Formula & Symmetry & System & Theory & Remark & Electron band mass [m0] & observed \\
\hline
Mg3HgSe4 & Pmm2 & on the lattice of Cd3HgSe4 & r²SCAN & - & 0.18 & - \\
CdHgZn2S4 & I-42m & - & r²SCAN & - & 0.15 & - \\
HfCs₂I₃Cl₃ & Fmm2 & - & LDA & doubtful & 1.36 & - \\
Li₂GeTe₃ & Cm & Cm atomic arrangement & PBEsol+D3(BJ) & - & 0.18 & - \\
CO2 & P42/mnm & - & GLLB-SC & - & 0.79 & - \\
Ba₄SiGe₃N₈ & P4̄ & - & GGA-PBEsol & - & 0.92 & - \\
SnLu₂Te & I4̄2d & - & r²SCAN & - & 1.00 & - \\
BaSrPb2S4 & P2/m & - & WC & - & 0.27 & - \\
NbScSr₂O₆ & P4/mcc & - & r²SCAN & doubtful & 0.93 & - \\
Hf2FePtSb2 & I-42d & -1.2% biaxial strain in the (001) plane & r2SCAN+rVV10 & doubtful & 1.86 & - \\
Pb₃BaO₄ & Cmmm & - & HSE12 & doubtful & 0.21 & - \\
HfIn₂Br₂I₄ & C2/m & biaxially strained by -1.5% in the (100) plane & GGA-PBEsol & doubtful & 0.85 & - \\
Ag₂BaSiS₃Se & Cmc2₁ & - & r²SCAN & - & 0.23 & - \\
SnHf₂S₅Se & P3m1 & - & LDA & - & 0.47 & - \\
CuNCO & R-3 & - & rev-vdW-DF2 & - & 2.09 & - \\
Ca2CdSbBi & Cmc21 & - & r²SCAN & - & 0.30 & - \\
21H-carborundum & P3m1 & biaxially strained by +1% in the (0001) plane & r2SCAN+D3(BJ) & - & 0.46 & unstrained SiC (phase not stated): electron mass 0.6 m_e \\
Sn₃Ge₂SiN₈ & R3m & +0.5% [11̄00] uniaxial strain & HSE & - & 0.24 & - \\
IrLiSi₂O₆ & R3 & - & r²SCAN & - & 2.04 & - \\
HgAu₂SiS₃Se & Cm & - & TM & doubtful & 0.40 & - \\
AuNCO & Pm & - & r2SCAN+rVV10 & - & 0.55 & - \\
SnTiSr₃O₇ & I4mm & - & r²SCAN & - & 0.70 & - \\
vacancy-ordered double perovskite caesium hexachloroplatinate & - & - & GGA-PBEsol & - & 0.83 & - \\
spinel zinc gallium oxide & Fd3̄m & biaxially strained by +1% in the (001) plane & GGA-PBEsol & - & 0.23 & - \\
Mo₂W₂Se₃Te₅ & P3m1 & biaxially strained by -4.5% in the (0001) plane & rSCAN & - & 0.43 & - \\
B6P5As & Cm & +2.25% shear strain between [001] and [010] & GGA-PBEsol & - & 0.31 & - \\
Bi₂Te₃O₁₀ & C2/c & - & GGA-PBEsol & - & 2.89 & - \\
TiZrGe₂O₈ & I4̄ & biaxially strained by -1.2% in the (001) plane & optB86b-vdW & doubtful & 6.46 & - \\
Na2H16SO12 & P-1 & +1.5% biaxial strain in the (001) plane & vdW-DF-C09 & - & 0.53 & - \\
Rb2SnClBr5 & I4mm & - & HSE & - & 0.41 & - \\
C₁₄H₁₂Br₄ & P1̄ & - & r2SCAN+D3(BJ) & - & 1.03 & - \\
IrMgRbCl₆ & P312 & - & SCAN+rVV10 & doubtful & 4.63 & - \\